Computed values

A substitutional platinum dopant in Si (charge -1, spin 1/2, about C1 symmetry, nucleus: Si with 4 Si at 2.35 to 2.36 Å, 3.73 Å from the atom with the most spin) was studied in DFT-HSE06 (remark: not the lowest state that a search found; the ground state is unsure; the isotropic part lacks core polarization), where its ²⁹Si A-tensor principal component of least magnitude equals -28.6 MHz, its intermediate-magnitude principal value of the ²⁹Si hyperfine tensor equals -29.8 MHz and its largest-magnitude principal value of the ²⁹Si hyperfine tensor equals -40.0 MHz.